When niobium on the hafnium site near the interface of a-HfO₂ on a-SiO₂ (z = 0.2 Å into a-HfO₂ (z = 0 at interface 2), bonding neighbors: 7 O) is calculated with HISS (remark: one site in one model; includes a wider rearrangement of the stack; not converged with the cell's size; the same calculation in HSE06 missed its lab check), the Fermi level above the amorphous HfO₂ VBM at which charge states -1 and -3 have equal formation energy is 5.02 eV.
When interstitial O atom in the vicinity of the a-HfO₂/a-Al₂O₃ interface (in a-HfO₂ 3.2 Å from interface 2, nearest neighbours 1 Al + 1 Hf + 1 O when q = +2, 1 Al + 2 Hf when q = -2) is calculated with TASK (remark: one site in one model; the glass itself may hold the carrier; its depth differs with its charge; the same calculation in HSE06 missed its lab check), the Fermi level above the amorphous HfO₂ VBM at which charge states 0 and -2 have equal formation energy is 0.88 eV.